Calculated properties

Calculations on orthorhombic Cu2GeSeTe2 (Imm2) with r2SCAN yield an a-axis length of 4.237 Å, a b-axis length of 12.42 Å, a lattice parameter c of 5.706 Å, a ρ_calc of 5.906 g cm⁻³, a mean nearest-neighbour distance of 2.473 Å and a shortest interatomic distance of 2.403 Å. Calculations on a (311)-oriented CaF2-type NiSi2 surface (19.5 Å film) with optPBE-vdW (remark: doubtful: it includes the strain energy of another functional's geometry) yield an E_surf of 1.21 J/m2. With MS0, we obtain for trigonal Ag4CuIn (P3m1) a density of states N(E) averaged over approximately EF ± 0.4 eV of 0.276 states/eV per atom. Calculations on the neutral point defect Ru_W in tetragonal W2Ru5Ir (I4/mmm) (32-atom cell, from the pure elements) with r2SCAN yield an E_f of 1.12 eV. With PBEsol+DMFT, we obtain for Pt substituting for Cu in CoAu2CuSn4 (P2/m) (1 in 4) a largest long-lived d-shell local moment in the paramagnetic state of 0.228 μ_B and a max. instantaneous d moment of 1.370 μ_B. Calculations on tetragonal Rh2CoAl3 (P4/mmm) with PBEsol yield a bulk modulus B0 of 205 GPa. With r2SCAN, we obtain for Co2Cu2Al (R-3m) (remark: without LO-TO splitting) an ω_max(Γ) of 408 cm-1. With PBEsol, we obtain for a (110)-oriented tetragonal TiTa2NbC4 surface (P4mm) (8.8 Å film) an E_surf of 1.77 J/m2. With PBEsol+SOC, we obtain for cubic Pb2FeNbO6 (Fm-3m) a magnetic moment per atom of 0.49 μB/atom. Calculations on Rb5KAsBi (P3m1) with HSE06 yield a formation energy per atom of -0.34 eV atom⁻¹. With SOGGA, we obtain for the (10-10) surface of NaLiNb2Se4 (P-3m1) (9.1 Å film) a work function Φ of 4.22 eV. With PBEsol, we obtain for a neutral Ag vacancy (4-fold site) in Ba2Ag6As5 (I4/mmm) (26-atom cell) a density of states N(E) averaged over approximately EF ± 0.4 eV of 0.269 states/eV per atom.